Calculated properties

According to DFT-r2SCAN, Ag5AuSn2 (Pm, no. 6) has a formation energy of 0.0 eV per atom.
According to GFN1-xTB (tight binding), 15R-SiC (R3m) (-1% biaxial strain in the (0001) plane) has a conduction-band effective mass of 0.55 m_e. In experiments on unstrained SiC (15R, R3m), the electron mass is 1 m_e.
At the DFT-r2SCAN level, SrAgAs (P63/mmc, no. 194) (uniaxial [1-100] strain of +2.4%) shows an elastic strain energy of 4.502 meV per atom and an axial stress under uniaxial loading (tensile positive) of 2.387 GPa.
According to HSE06@PBE, a 2D sheet of ordered MoS1.5Se0.5 (uniaxially strained by -0.75% along a shortest lattice vector) (remark: doubtful) has an ionization energy of 5.7 eV.
According to DFT-PBE, BaZnO2 (barium zincate) (P3121, no. 152) (under biaxial strain of -0.75% in the (0001) plane) has an elastic strain energy of 0.900 meV per atom and a mean in-plane stress σ∥ (positive = tensile) of -0.988 GPa.
At the SevenNet-0 (machine-learned potential) level, Pb2Si3C3Sn2 (R3m, no. 160) (remark: without LO-TO splitting) shows a highest phonon wavenumber at q = 0 (without LO–TO splitting) of 762 cm-1.
At the PW91 level, ordered Cu2S0.5Se0.5 (Amm2, no. 38) shows a harmonic average of the effective mass of holes over crystal directions of 0.316 m_e.
According to DFT-PBE, Sc2Sb2SeSTe4 (Imm2, no. 44) (fixed Ga2Sb2SeSTe4 cell) (remark: doubtful) has a density of electronic states g(E) within roughly 0.2 eV on either side of the Fermi level of 0.453 states/eV per atom.